Computed values

crystal & space group & method & remark & result \\
\hline
SrPt$_{8}$P$_{2}$ & C2/m & r²SCAN & - & elastic shear modulus 57.8 GPa; elastic modulus 158 GPa; ν 0.36; density ρ 15.7 g/cc; bulk modulus 190 GPa; Ranganathan–Ostoja-Starzewski anisotropy index 0.32 \\
LaPt$_{2}$ZnGa & I-4m2 & r²SCAN & - & compression modulus 121 GPa \\
Fr$_{2}$SnP$_{2}$ & Ibam & r2SCAN+rVV10 & - & average QTAIM charge of Fr 0.75 e; average QTAIM charge of Sn 0.91 e; average QTAIM charge of P -1.21 e \\
TiCuAu & I4mm & r²SCAN & - & volume dependence of the magnetic moment, ∂ln m/∂ln V 1.60; bulk modulus 157 GPa \\
BaCa2Ge4 & Immm & r²SCAN & - & bare Drude plasma energy 3.55 eV; minimum Drude plasma frequency over polarization directions 2.37 eV; lowest plasmon frequency 12.57 eV; solar-weighted absorptance of an optically thick sample 57 %; daylight transmittance of a 10 nm film 34 %; spectral width of the indefinite-permittivity range 0.11 eV \\
TlInZrBr$_{6}$ & P-31c & r2SCAN+rVV10 & - & absolute value of eQV_zz/h at the bromine nucleus 89.5 MHz; highest-frequency Br NQR line 51.4 MHz \\
HfTiPdCu & P4mm & r²SCAN & - & ε$_{1}$ at 633 nm 6.3; imaginary dielectric function ε$_{2}$(633 nm) 21 \\
CsAgI$_{2}$ & I4/mcm & r2SCAN+rVV10 & - & mean atomic volume 38.5 Å³/atom \\
Zr$_{2}$CuGa$_{3}$ & Cm & r²SCAN & - & mean imaginary dielectric constant ε₂ due to interband transitions at wavelengths of 800 to 2500 nm 30 \\
Sr$_{2}$Pt$_{4}$AuGe$_{3}$ & P-4m2 & r²SCAN & - & per-atom electron population of the occupied Ge(4p) states 3.0; E$_{F}$-referenced center of mass of the occupied Ge 4p partial DOS -3.78 eV \\
Th3P4-type U$_{3}$As$_{4}$ & I-43d & r²SCAN & - & EFG V$_{zz}$ (As) -1.25 ×10²¹ V/m²; electric field gradient asymmetry η at the arsenic nucleus 0.00; absolute value of eQV_zz/h at the arsenic nucleus 9.40 MHz; highest-frequency As NQR line 4.70 MHz \\
BaMgMnS$_{3}$ & Cmcm & HSE06 & - & calculated band-gap energy 2.88 eV \\
W$_{2}$BeB & Amm2 & r²SCAN & - & Fermi-level density of states 0.37 per eV per atom \\
WRh$_{5}$Pt$_{2}$ & I4/mmm & r²SCAN & - & ε$_{1}$ at 633 nm -20; imaginary dielectric function ε$_{2}$(633 nm) 40 \\
MgInSn4 & C2/m & r²SCAN & metallic, and in good metals electrons carry most of the heat & bulk/shear modulus ratio 5.95; compressional wave velocity 3.05 km s⁻¹; v$_{t}$ 1.13 km s⁻¹; average sound velocity 1.28 km s⁻¹; Debye temperature 128 K; glass limit of κ$_{lat}$ 0.33 W m-1 K-1 \\
Y$_{5}$RuPd$_{4}$ & P4/mmm & r²SCAN & - & Y–Ru nearest-neighbor distance 2.95 Å; Y–Pd nearest-neighbor distance 3.00 Å \\
Mg$_{3}$In$_{4}$Ga & C2/m & r²SCAN & - & absorptive part of the interband relative permittivity at 0.5 eV 115; absorptive part of the interband relative permittivity at 0.75 eV 98; absorptive part of the interband relative permittivity at 1 eV 72; absorptive part of the interband relative permittivity at 1.25 eV 48; absorptive part of the interband relative permittivity at 1.5 eV 30; absorptive part of the interband relative permittivity at 2 eV 21 \\
C$_{26}$H$_{22}$N$_{4}$O$_{6}$ & P-1 & r2SCAN+rVV10 & - & bulk/shear modulus ratio 2.91; compressional wave velocity 4.04 km s⁻¹; v$_{t}$ 1.96 km s⁻¹; average sound velocity 2.20 km s⁻¹; Debye temperature 315 K; glass limit of κ$_{lat}$ 1.0 W m-1 K-1 \\
Zr$_{2}$Nb$_{2}$Rh & I4/mmm & r²SCAN & - & elastic shear modulus 48.6 GPa; elastic modulus 132 GPa; ν 0.36; density ρ 8.38 g/cc; bulk modulus 153 GPa; Ranganathan–Ostoja-Starzewski anisotropy index 0.10 \\
TiPt12Sn3 & P4/mmm & r²SCAN & - & plasma frequency ω$_{p}$ 2.04 eV; root mean square (RMS) electron velocity on the Fermi surface 2.90 ×10⁵ m/s; ρλ 36.6 ×10⁻¹⁶ Ω m²; minimum plasma frequency 1.80 eV; highest plasma frequency ω$_{p}$ in any direction 2.15 eV; resistivity–mean free path product along the best axis 33.2 ×10⁻¹⁶ Ω m² \\
RbAgCeCl6 & P-31c & HSE06 & - & calculated band-gap energy 2.09 eV \\
La2Fe2Si2B & C2/m & r²SCAN & - & stiffness matrix element C$_{11}$ 179 GPa; stiffness matrix element C$_{12}$ 18.8 GPa; stiffness matrix element C$_{13}$ 32.3 GPa; stiffness matrix element C$_{22}$ 193 GPa; stiffness matrix element C$_{23}$ 53.4 GPa; stiffness matrix element C$_{33}$ 125 GPa \\
CsHgInF6 & Imma & r²SCAN & - & In–F nearest-neighbor distance 2.06 Å; Hg–F nearest-neighbor distance 2.21 Å; Cs–F nearest-neighbor distance 3.18 Å \\
RbLi2Cd2F7 & I4/mmm & r²SCAN & - & energy offset between the first and second valence bands 0.00 eV \\